Simulation summary

According to transition-state theory on ωB97M-V//r²SCAN+rVV10, the reaction [C4H4N]* + HfCl4 → Cl* + [C4H4N]HfCl3 at a full inhibitor layer of pyrrole (bound by pyrrole + OH* → C4H4N* + H2O; 3.3 per nm²), less one molecule per cell, on a-HfO2 (6.7 OH/nm²) (1.19 nm² surface unit cell, gas-phase pressure of 10 Pa) (remark: not checked against measurements; from a constrained structure, not a true saddle; in the adsorbed product the ligand only bridges to the surface; one patch of a glass that a learned potential made; the products lie above the transition state; with estimated vibrations) has a log kb (base 10, backward reaction, s⁻¹) at 250 °C of 11.3.
According to transition-state theory on optB88-vdW//r²SCAN+rVV10, the reaction O-H* + Hf(OiPr)4 → O-Hf(OiPr)3* + iPrOH (Hf(OiPr)4 = tetraisopropoxohafnium) at a full inhibitor layer of (dimethylamino)trimethylsilane (bound by SiMe3(NMe2) + H* → SiC3H9* + C2H7N; 2.8 per nm²), less one molecule per cell, on a-SiO2 (4.1 OH/nm²) (1.45 nm² surface unit cell, gas-phase pressure of 10 Pa) (remark: not checked against measurements; from a constrained structure, not a true saddle; one patch of a glass that a learned potential made; the slab has a lower form; with estimated vibrations) has a log kb (base 10, backward reaction, s⁻¹) at 250 °C of 6.3 and a log10 of the reaction probability per surface collision at 250 °C of 0.0.
According to transition-state theory on optB88-vdW//r²SCAN+rVV10, the reaction MoO2Br2 → MoOBr2* + O* at a full inhibitor layer of acetylacetone (enol) (bound by Hacac → C5H7O2* + ½ H2; 3.3 per nm²) on Mo(110) (clean surface) (1.54 nm² surface unit cell, gas-phase pressure of 10 Pa) (remark: not checked against measurements; from a constrained structure, not a true saddle; its electronic state is in doubt; the top may be a constrained point on the way into the layer; with estimated vibrations) has a log kb (base 10, backward reaction, s⁻¹) at 400 °C of 7.1.
At the transition-state theory on r²SCAN+rVV10 level, the reaction C5HF6O2* + H2 → Hhfac + H* at a full inhibitor layer of hexafluoroacetylacetone (enol) (bound by Hhfac → C5HO2F6* + ½ H2; 2.0 per nm²) on W(110) (clean surface) (1.48 nm² surface unit cell, gas-phase pressure of 10 Pa) (remark: this method missed its lab check on layers' densities and losses) shows a log kb (base 10, backward reaction, s⁻¹) at 250 °C of 8.8, an Ea,des of the gaseous product at 250 °C (Arrhenius) of 3.39 eV, a log10 of the prefactor of desorption of the gaseous product in s⁻¹ at 250 °C of 19.9, a log10[k_des(product) (s⁻¹)] at 250 °C of -12.7 and a log10 of the reaction probability per surface collision at 250 °C of -31.6.
At the transition-state theory on r²SCAN+rVV10 level, the reaction CCTBA → C12H9Co2O6* + H* (by C-H scission; CCTBA = dicobalt hexacarbonyl tert-butylacetylene) on bare Ru(0001) (1.01 nm² cell, gas at 10 Pa) (remark: this method missed its lab check on sticking probabilities) shows a log kb (base 10, backward reaction, s⁻¹) at 250 °C of 5.4 and a log10 of the reaction probability per surface collision at 250 °C of 0.0.
According to transition-state theory on optB88-vdW//r²SCAN+rVV10, the reaction [C5H7O2]* + Hf(NEtMe)4 → NEtMe* + [C5H7O2]Hf(NEtMe)3* (Hf(NEtMe)4 = tetrakis(ethylmethylamido)hafnium) at a full inhibitor layer of acetylacetone (enol) (bound by Hacac → C5H7O2* + ½ H2; 2.7 per nm²), less one molecule per cell, on Cu(111) (clean surface) (1.48 nm² surface unit cell, gas-phase pressure of 10 Pa) (remark: not checked against measurements; a product has no bond to the surface, and might desorb; from a constrained structure, not a true saddle; with estimated vibrations) has a log kb (base 10, backward reaction, s⁻¹) at 250 °C of 2.8.
According to transition-state theory on r²SCAN+rVV10, the reaction TiCl4 → TiCl3* + Cl* at a full inhibitor layer of butanethiol (bound by BuSH → C4H9S* + ½ H2; 5.6 per nm²) on bare TiN(100) surface (1.78 nm² surface unit cell, gas-phase pressure of 10 Pa) (remark: not checked against measurements; from a constrained structure, not a true saddle; other bonds change too; the inhibitors move aside, over an unknown barrier; the reference layer relaxed to a lower form; the top may be a constrained point on the way into the layer; with estimated vibrations) has a log kb (base 10, backward reaction, s⁻¹) at 250 °C of -0.9.
At the transition-state theory on ωB97M-V//r²SCAN+rVV10 level, the reaction Mo(C6H6)* + H2 → MoH(C6H6)* + H* (with that H on an atom that held the fragment, with further changes of bonds) on amorphous Si3N4 with 4.3 NH2 and 4.3 NH per nm², carrying the product of Mo(C6H6)2 → Mo(C6H6)* + C6H6 (1.16 nm² surface unit cell, gas-phase pressure of 10 Pa) (remark: not checked against measurements; a lower path may exist; its edge-sharing tetrahedra may be unusually reactive; one patch of a glass that a learned potential made; other bonds change too; the precursor's own reaction is doubtful; the slab has a lower form) shows a log kb (base 10, backward reaction, s⁻¹) at 250 °C of 0.6.
At the transition-state theory on rev-vdW-DF2//r²SCAN+rVV10 level, the reaction O-H* + Mo(NMe2)4 → O-Mo(NMe2)3* + HNMe2 (with further changes of bonds; Mo(NMe2)4 = tetrakis(dimethylamido)molybdenum) on a-Ta2O5 (4.7 OH/nm²) (1.27 nm² surface unit cell, gas-phase pressure of 10 Pa) (remark: this method missed its lab check on sticking probabilities; a spin crossing wasn't calculated; one patch of a glass that a learned potential made; other bonds change too; the path was followed in a higher electronic state; the slab has a lower form; with estimated vibrations) shows a log kb (base 10, backward reaction, s⁻¹) at 250 °C of -10.4.
According to transition-state theory on optB88-vdW//r²SCAN+rVV10, the reaction O-H* + Ru(cymene)(chd) → O-Ru(chd)(cymene·H)* (Ru(cymene)(chd) = (1,3-cyclohexadiene)(p-cymene)ruthenium) on amorphous WO3 with 4.1 OH/nm² (model of the native oxide on W) (1.46 nm² surface unit cell, gas-phase pressure of 10 Pa) (remark: r2SCAN+rVV10 missed its lab check on sticking probabilities; a lower path may exist; one patch of a glass that a learned potential made) has a log kb (base 10, backward reaction, s⁻¹) at 250 °C of -2.1.
At the transition-state theory on optB88-vdW//r²SCAN+rVV10 level, the reaction O-H* + GeCl4 → O-GeCl3* + HCl on amorphous Al2O3 with 7.2 OH per nm² (1.11 nm² cell, gas at 10 Pa) (remark: r2SCAN+rVV10 missed its lab check on sticking probabilities; one patch of a glass that a learned potential made; the slab has a lower form) shows a log kb (base 10, backward reaction, s⁻¹) at 250 °C of 9.1 and a log10 of the reaction probability per surface collision at 250 °C of 0.0.
At the transition-state theory on ωB97M-V//r²SCAN+rVV10 level, the reaction O-H* + MoCp2H2 → O-MoH2(C5H5)* + CpH (MoCp2H2 = bis(cyclopentadienyl)dihydridomolybdenum) on hydroxylated ZrO2(-111) in the monoclinic phase, with 4.5 bridging OH/nm² (1.33 nm² surface unit cell, gas-phase pressure of 10 Pa) (remark: r2SCAN+rVV10 missed its lab check on sticking probabilities; its electronic state is in doubt) shows a log kb (base 10, backward reaction, s⁻¹) at 250 °C of 5.2 and a log10 of the reaction probability per surface collision at 250 °C of -13.8.